Computed values

When FePt$_{12}$Al$_3$ in P4/mmm, no. 123 is calculated with r²SCAN, the DOS at E$_F$ is 0.69 per eV per atom.